[r2SCAN] tantalum tungsten nitride (TaWN2) [P-6]: formation enthalpy = -0.8 eV per atom
[HSE06+D3(BJ)] LuH2Cl [R-3m]: effective mass of electrons = 0.67 m_0
[PET-OMat-S (machine-learned potential)] Zn3CdSb8 [P1]: formation enthalpy = 0.0 eV per atom
[BEEF-vdW] ZnIn4N4S [R3m], biaxial ε∥ = +2%, (0001) plane (remark: without LO-TO splitting): highest Γ-point phonon frequency = 544 1/cm